Formula	Symmetry	Case	Functional	Remark	Result
L12 NbCo3	Pm-3m	neutral Nb vacancy, 32-atom cell	PBEsol	-	density of states within about 0.4 eV of the Fermi level 1.024 states/eV per atom; spin polarisation near the Fermi level -51.64 %; net spin moment of the cell 18.02 μB; largest spin moment on one atom 1.137 μB
CsCd4As3	R-3m	neutral Cd vacancy (4-fold site), 32-atom cell	PBEsol	-	density of states within about 0.4 eV of the Fermi level 0.319 states/eV per atom
TaNbW2Se8	Pmm2, orthorhombic	neutral Se monovacancy (site 4 of 4), cell size N_atoms = 24	LDA	doubtful	density of states within about 0.4 eV of the Fermi level 0.454 states/eV per atom
ordered W0.25Mo0.75N	P-6m2, hexagonal	neutral N monovacancy (next to 6 Mo), cell size N_atoms = 32	LAK	-	density of states within about 0.4 eV of the Fermi level 0.379 states/eV per atom
Nb2WCN2	P3m1, trigonal	-	PW91	doubtful	density of states within about 0.4 eV of the Fermi level 0.176 states/eV per atom
PdTa2S3Se3	-	Bi substituting for Se (site 1 of 3) in a sheet, 1/9 substitution	LDA	-	density of states within about 0.4 eV of the Fermi level 0.228 states/eV per atom
TaNbMo2C2	P3m1	-	r2SCAN	-	density of states within about 0.4 eV of the Fermi level 0.373 states/eV per atom
Al2NAs	P3m1	-	PBE+D3(BJ)	-	density of states within about 0.4 eV of the Fermi level 0.113 states/eV per atom
PdPtSi	Pm, monoclinic	-	PBEsol	-	density of states within about 0.4 eV of the Fermi level 0.193 states/eV per atom
Y3Hf3CoHg2	Amm2, orthorhombic	neutral antisite Y on the Hf sublattice (next to 2 Co), cell size N_atoms = 27	PBE	-	density of states within about 0.4 eV of the Fermi level 1.105 states/eV per atom
TiMo3C2N2	P-3m1, trigonal	Se substituting for C, 1/8 substitution	PBE	-	density of states within about 0.4 eV of the Fermi level 0.355 states/eV per atom
In2Te3	R-3m	Bi substituting for Te (6-fold site), 1 in 21	PBE+D3(BJ)	-	density of states within about 0.4 eV of the Fermi level 0.363 states/eV per atom
WVS4	C2/m, monoclinic	-	PBE+rVV10L	-	density of states within about 0.4 eV of the Fermi level 0.446 states/eV per atom
Hf3Ti3NiAl2	Amm2	-	LDA	-	density of states within about 0.4 eV of the Fermi level 1.006 states/eV per atom
SrRuO3 (SRO)	Cmcm, orthorhombic	-	optB88-vdW	-	density of states within about 0.4 eV of the Fermi level 0.685 states/eV per atom
PtCuAl4	P4/mmm	Ag substituting for Cu, 1 in 4	PBEsol	-	density of states within about 0.4 eV of the Fermi level 0.346 states/eV per atom
LiCoAs	P4/nmm, tetragonal	neutral antisite As on the Li sublattice, cell size N_atoms = 24	PW91	-	density of states within about 0.4 eV of the Fermi level 0.628 states/eV per atom; spin polarisation near the Fermi level 8.56 %; net spin moment of the cell 1.309 μB; largest spin moment on one atom 0.163 μB
Cd2SSe	P4/mmm	neutral Cd vacancy (next to 2 S and 4 Se), 32-atom cell	PBEsol	doubtful	density of states within about 0.4 eV of the Fermi level 0.322 states/eV per atom
WMoGeSi3	Amm2, orthorhombic	Al substituting for Ge, 1/6 substitution	PBE	-	density of states within about 0.4 eV of the Fermi level 0.180 states/eV per atom
ZrAs2	Pnma	neutral Zr vacancy, 24-atom cell	r²SCAN+rVV10	-	density of states within about 0.4 eV of the Fermi level 0.302 states/eV per atom
Nb2AlC MAX phase	P63/mmc	Hf substituting for Nb, 1 in 16	PBE	-	density of states within about 0.4 eV of the Fermi level 0.370 states/eV per atom
α-tungsten carbide	-	Ta substituting for W, 1/18 substitution	PBEsol	-	density of states within about 0.4 eV of the Fermi level 0.192 states/eV per atom
W2Si3C5	P3m1, trigonal	-	PBEsol	-	density of states within about 0.4 eV of the Fermi level 0.357 states/eV per atom
Ti2Mo2CN	I-4m2, tetragonal	neutral Mo self-interstitial, cell size N_atoms = 30	r2SCAN	-	density of states within about 0.4 eV of the Fermi level 0.558 states/eV per atom